Relaxed structures from a DFT study of Si on La's site next to interstitial H in La2O3 (P-3m1)

They can include metastable forms, forms that only their symmetry keeps from distorting, and reference structures, such as a clean host or a free molecule. Many lattices were held, and may come from another functional. Learned potentials proposed many of the starting structures, and made any amorphous part.

A supercell with the defect (1 H, 47 La, 72 O and 1 Si atoms), relaxed in r2SCAN:
121
Lattice="0 13.6321 0 11.8057 -6.816 0 0 -6.816 -12.254" pbc="T T T"
O 9.535 -10.396 -12.159
O 3.949 -6.805 -12.228
O 2.271 -3.579 -12.159
O 9.844 -3.457 -12.248
O 7.856 0.01 -12.228
O 0 0.389 -12.168
O 1.962 3.359 -12.248
La 9.847 -7.96 -10.76
La 0 -4.508 -10.813
La 7.914 -4.54 -10.753
La 1.96 -1.144 -10.76
La 9.817 -1.087 -10.769
La 3.892 2.276 -10.752
La 1.989 5.729 -10.769
La 5.914 -7.983 -10.748
La 3.951 -4.549 -10.741
La 5.892 -1.167 -10.748
La 0 2.297 -10.73
La 7.855 2.266 -10.742
O 1.948 -5.674 -10.059
O 5.987 -5.723 -10.124
O 0 -2.254 -10.118
O 7.874 -2.277 -10.117
O 5.819 1.093 -10.124
O 9.858 1.142 -10.059
O 3.932 4.539 -10.117
O 0 4.632 -10.122
O 7.877 -9.053 -10.028
O 9.814 -5.696 -10.027
O 3.929 -2.237 -10.028
O 1.993 1.12 -10.026
O 5.889 -7.952 -8.304
O 0 -4.504 -8.321
O 3.969 -4.546 -8.254
O 7.858 -4.536 -8.306
O 5.917 -1.136 -8.304
O 9.829 -1.116 -8.314
O 3.948 2.281 -8.306
O 7.837 2.27 -8.254
O 1.977 5.7 -8.314
O 9.856 -7.96 -8.248
O 1.95 -1.143 -8.247
O 0 2.288 -8.242
La 5.925 -5.701 -7.651
La 7.877 -2.274 -7.665
La 5.881 1.115 -7.651
La 9.845 1.169 -7.673
La 3.929 4.542 -7.665
La 0 4.566 -7.688
La 1.96 7.985 -7.673
La 9.813 -5.674 -7.634
La 0 -2.277 -7.624
La 3.941 -2.255 -7.612
La 1.993 1.142 -7.634
La 7.865 4.561 -7.612
O 9.775 -3.338 -6.176
O 3.983 0.009 -6.15
O 2.031 3.478 -6.176
O 0 6.819 -6.153
O 7.823 -6.807 -6.15
O 1.951 -3.465 -6.079
O 5.94 -3.353 -6.072
O 7.917 -0.041 -6.095
O 9.855 3.351 -6.079
O 5.866 3.463 -6.072
O 3.89 6.775 -6.095
O 0 0.053 -6.044
La 9.798 -1.12 -4.783
La 2.008 5.696 -4.784
La 0 2.125 -4.66
La 3.889 -4.544 -4.581
La 7.805 -4.492 -4.633
La 5.923 -1.141 -4.581
La 4.001 2.324 -4.633
La 7.917 2.272 -4.581
La 5.883 5.675 -4.581
La 0 9.087 -4.613
La 9.852 -7.9 -4.545
La 1.954 -1.084 -4.545
O 0 4.511 -4.116
O 9.748 -5.583 -4.022
O 5.946 1.134 -3.955
O 2.058 1.232 -4.022
O 5.86 7.95 -3.955
O 0 11.359 -3.964
O 3.933 -2.266 -3.942
O 7.955 -2.205 -3.882
O 9.848 1.046 -3.9
O 3.85 4.611 -3.882
O 7.873 4.55 -3.942
O 1.958 7.861 -3.9
H 0 0.39 -2.861
Si 0 4.569 -2.437
O 7.833 -4.557 -2.212
O 3.974 2.259 -2.212
O 0 9.165 -2.215
O 10.407 -1.44 -2.12
O 5.948 -1.151 -2.131
O 2.043 -1.11 -2.119
O 7.902 2.255 -2.135
O 0 2.961 -2.079
O 1.4 5.376 -2.121
O 5.858 5.665 -2.131
O 9.763 5.706 -2.118
O 3.904 9.071 -2.135
La 9.893 -5.596 -1.557
La 1.914 1.22 -1.557
La 0 11.459 -1.551
La 3.97 -2.28 -1.488
La 7.975 -2.323 -1.47
La 5.909 1.129 -1.517
La 9.931 1.113 -1.472
La 3.831 4.494 -1.47
La 7.836 4.536 -1.488
La 1.875 7.929 -1.472
La 5.897 7.945 -1.517
O 8.096 -0.116 -0.104
O 3.71 6.7 -0.103
O 5.954 -3.398 -0.005
O 0 0.191 -0.039
O 5.852 3.418 -0.005
